Simulation summary

Within r2SCAN+rVV10, tetragonal RbEuBi (P4/nmm) is found to have a theoretical direct band gap of 0.34 eV and a bandgap calculated with spin–orbit coupling (SOC) of 0.06 eV.